Calculated properties

When Ti occupying a Ru site at the coincidence-site-lattice Σ7 (321)[-111] symmetric tilt boundary in CsCl-type RuAl (most stable site, one solute atom per 1.00 nm²) is calculated with DFT-r2SCAN, the shortest Ti–Ru interatomic distance involving the solute is 2.41 Å, the shortest Ti–Al interatomic distance involving the solute is 2.67 Å, the Bader charge of solute Ti is 1.27 e and the atomic volume of the Ti solute (Voronoi) is 14.6 Å3.